With GGA-PBEsol, we obtain for NbZr2 (space group P6/mmm) a mean atomic volume of 20.3 Å³ per atom. Calculations on trigonal Ti3S2Se4 (space group P-3m1, No. 164) with HSE06+D3(BJ) yield a mean atomic volume of 19.4 Å³ per atom. Calculations on LiCaCoH6 (space group F-43m) (+1% biaxial strain in the (110) plane) with DFT-LDA yield a mean atomic volume of 8.1 Å³ per atom. With rVV10, we obtain for tetragonal vanadium sulfide (V3S2) (space group I4/mmm, No. 139) a mean atomic volume of 15.2 Å³ per atom. Calculations on Ga4Al2As3P3 (space group P3m1) with HISS yield a mean atomic volume of 21.3 Å³ per atom. Calculations on tetragonal Mg3Cu2In intermetallic (space group P4/mmm, No. 123) ((001) in-plane biaxial strain of -1.5%) with PET-MAD-S 1.6 (machine-learned potential) yield a mean atomic volume of 17.4 Å³ per atom. Calculations on tetragonal hafnium silicide (Hf2Si) (space group I4/mcm, No. 140) with GGA-PBEsol yield a mean atomic volume of 18.2 Å³ per atom. With r2SCAN+rVV10, we obtain for hexagonal silver copper aluminum oxide (AgCuAl2O4) (space group P-6m2, No. 187) ((0001) in-plane biaxial strain of -3.6%) a mean atomic volume of 9.7 Å³ per atom. With GGA-PBEsol, we obtain for tetragonal ordered Zn0.2Hg0.8Se (space group I-4, No. 82) a mean atomic volume of 27.4 Å³ per atom. Calculations on rhombohedral TaZr3C2N2 (space group R-3m, No. 166) ((0001) in-plane biaxial strain of +3%) with PET-OMat-S (machine-learned potential) yield a mean atomic volume of 12.6 Å³ per atom. Calculations on orthorhombic ordered GaAs0.25Sb0.75 (space group Amm2, No. 38) with PET-MAD-S 1.6 (machine-learned potential) yield a mean atomic volume of 27.4 Å³ per atom. With r²SCAN, we obtain for rhombohedral Al2Ga3N3P2 (space group R3m, No. 160) a mean atomic volume of 14.4 Å³ per atom. Calculations on RuSi (space group C2/m) with HSE12s yield a mean atomic volume of 14.3 Å³ per atom. With MS-B86bl, we obtain for trigonal barium gallium silicide (Ba4Ga3Si5) (space group P3m1, No. 156) a mean atomic volume of 26.6 Å³ per atom. With PET-OMat-S (machine-learned potential), we obtain for HgZn4S4Se (space group Imm2) a mean atomic volume of 22.1 Å³ per atom. With r²SCAN, we obtain for tetragonal strontium cadmium tin silicide (SrCd2SnSi) (space group I4mm, No. 107) a mean atomic volume of 25.5 Å³ per atom.